DFT results

Q: What does r2SCAN give for cubic Cr₂CoGa [Fm3̄m, cubic] (remark: doubtful: it includes the strain energy of another functional's geometry)?
A: The energy of formation is 0.08 eV per atom.

Task: estimate the MACE-MPA-0 (machine-learned potential) result for cubic NbV [Pm3̄m, cubic].
Answer: energy of formation 0.05 eV per atom

Q: What does RPBE give for hexagonal TaNbC₂ [P6̄m2, hexagonal]?
A: The energy of formation is -0.21 eV per atom.

Task: estimate the PBE result for orthorhombic BiTaO₄ (bismuth tantalate) [Cmmm, orthorhombic].
Answer: energy of formation -2.06 eV per atom

Q: What does MACE-MPA-0 (machine-learned potential) give for trigonal Ga₄Al₂SbAs₅ [P3m1, trigonal]?
A: The energy of formation is -0.35 eV per atom.

Q: What does MACE-MPA-0 (machine-learned potential) give for monoclinic Co₃PtNi₈ [C2/m, monoclinic]?
A: The energy of formation is 0.00 eV per atom.

Task: estimate the PBEsol result for Ca2GeO4 [P63mc].
Answer: energy of formation -2.34 eV per atom

Q: What does PET-MAD-S 1.6 (machine-learned potential) give for hexagonal La₅Sn₃ [P6₃/mcm, hexagonal]?
A: The energy of formation is -0.82 eV per atom.

Q: What does PET-OMat-S (machine-learned potential) give for HfTaCN [P3m1]?
A: The energy of formation is -0.78 eV per atom.

Q: What does rev-vdW-DF2 give for orthorhombic TiMo₃Se₈ [Imm2, orthorhombic]?
A: The energy of formation is -0.74 eV per atom.

Task: estimate the PBEsol result for trigonal Ba₂TiNbSe₆ [P3̄m1, trigonal].
Answer: energy of formation -1.44 eV per atom

Q: What does WC give for HfTiSe4 [I41/amd] (remark: doubtful: it includes the strain energy of another functional's geometry)?
A: The energy of formation is -0.91 eV per atom.

Task: estimate the r2SCAN+rVV10 result for monoclinic MoPtSe₄ [P2/m, monoclinic] (remark: doubtful: it includes the strain energy of another functional's geometry).
Answer: energy of formation -0.30 eV per atom

Q: What does PBEsol give for rhombohedral InAl₂BP₄ [R3m, rhombohedral] (remark: doubtful: it includes the strain energy of another functional's geometry)?
A: The energy of formation is -0.19 eV per atom.

Q: What does SevenNet-0 (machine-learned potential) give for trigonal GaB₃N₂As₂ [P3m1, trigonal] (remark: doubtful: it includes the strain energy of another functional's geometry)?
A: The energy of formation is 0.36 eV per atom.

Task: estimate the PBEsol result for tetragonal PbZrO₃ (PZO) [P4mm, tetragonal].
Answer: energy of formation -2.55 eV per atom

Q: What does r2SCAN give for Ga2TeS [R-3m]?
A: The energy of formation is -0.27 eV per atom.

Task: estimate the r2SCAN result for rhombohedral InNbO₃ [R32, rhombohedral] (remark: doubtful: it includes the strain energy of another functional's geometry).
Answer: energy of formation -2.11 eV per atom

Task: estimate the PBE result for MgCaZnO3 [P3m1].
Answer: energy of formation -2.19 eV per atom

Task: estimate the r2SCAN+rVV10 result for MoWTe4 [P-6m2] (remark: doubtful: it includes the strain energy of another functional's geometry).
Answer: energy of formation -0.18 eV per atom

Task: estimate the rev-vdW-DF2 result for hexagonal CdMgTe₂ [P6̄m2, hexagonal].
Answer: energy of formation -0.40 eV per atom

Task: estimate the PBE result for a 2D slab of WS₂ (tungsten disulphide).
Answer: energy of formation -0.65 eV per atom

Q: What does PBEsol give for MgCuZn [Imma]?
A: The energy of formation is -0.20 eV per atom.

Task: estimate the PBE result for tetragonal SrCaTi₂O₆ [I4̄2m, tetragonal] (remark: doubtful: it includes the strain energy of another functional's geometry).
Answer: energy of formation -3.10 eV per atom

Q: What does PET-OMAD-S (machine-learned potential) give for tetragonal ScPS₄ (scandium thiophosphate) [I4̄, tetragonal] (remark: doubtful: it relaxed to a cell whose proportions differ from the given one's by over 8%)?
A: The energy of formation is -0.82 eV per atom.

Q: What does LDA give for trigonal Cr₂Zr₂C₃Si [P3m1, trigonal]?
A: The energy of formation is -0.34 eV per atom.

Task: estimate the MACE-MPA-0 (machine-learned potential) result for Mg3B2S6 [Pnnm].
Answer: energy of formation -0.95 eV per atom

Q: What does SevenNet-0 (machine-learned potential) give for hexagonal HfCrN₂ [P6̄m2, hexagonal]?
A: The energy of formation is -0.94 eV per atom.

Q: What does PBE give for cubic Zr₉Co₇In₁₄ [Fm3̄m, cubic]?
A: The energy of formation is -0.32 eV per atom.

Task: estimate the LAK result for CdSnGe2O7 [C2] (remark: doubtful: it includes the strain energy of another functional's geometry).
Answer: energy of formation -1.85 eV per atom

Q: What does PBEsol give for Cd2TiO4 [Pbam] (remark: doubtful: it includes the strain energy of another functional's geometry)?
A: The energy of formation is -1.93 eV per atom.

In the lab, HfO2 (phase not stated) shows a formation enthalpy of -271.1 kcal/mol (298 K).
Task: estimate the r2SCAN result for anatase hafnia (remark: doubtful: it includes the strain energy of another functional's geometry).
Answer: energy of formation -3.76 eV per atom